Simulation summary

## Ni2Si in Pnma, dissolved Os, rich limits set by the pure elements or spontaneous vacancies, ignoring other compounds
optB86b-vdW on r²SCAN geometries results
remark: not checked against measurements
equilibrium activation energy for diffusion by the interstitial mechanism, relative to its most stable site (Ni-rich limit): 4.70 eV
equilibrium activation energy for diffusion by the interstitial mechanism, relative to its most stable site (Si-rich limit): 5.51 eV